DFT results

the cesium technetium hydride CsTcH8 (space group R3m) was studied in DFT (r2SCAN), where its partial charge on hydrogen from Bader analysis equals -0.23 e.